DFT results

formula  symmetry  functional  theoretical widest gap in the density of states around E_F [eV]  theoretical E_gap (HOMO-LUMO) [eV]  largest atomic spin magnetic moment [Bohr magnetons]
CrVP2O8F2  P-1  SCAN0  3.109  3.109  2.853